Simulation summary

Within ωB97M-V/C-PCM//B3LYP-D4 with no outer waters and a literature proton hydration energy, the aqueous half-reaction [Cu(C2H4N4)(H2O)5]²⁺ + e⁻ ⇌ [Cu(C2H4N4)(H2O)2]⁺ + 3 H2O (ligand, in any protonation state: 3-amino-1,2,4-triazole) (remark: the same calculation in ωB97M-V/SMD missed its lab check) is found to have a standard reduction potential vs SHE of 0.94 V.
gaseous RhBr3 (name: rhodium tribromide) was studied in ωB97M-V//ωB97X-D3(BJ) (remark: a ground state's spin is unsure), where its ground-state spin multiplicity equals 1.